BaTaO3 (space group Pm-3m), with the lattice vectors of BaCeO3 by LDA+SOC → mean density of states in a window of roughly ±0.2 eV centred on EF 0.335 states/eV per atom
ordered Ge0.5Sn0.5O2 (space group Cmmm) by DFT-PBE → ρ 6.335 g/cc, ⟨dNN⟩ 1.952 Å, cell parameter a 6.527 Å, cell parameter along the b axis 6.645 Å, lattice constant c 3.087 Å, mean distance between the germanium site and the 6 closest atoms 1.946 Å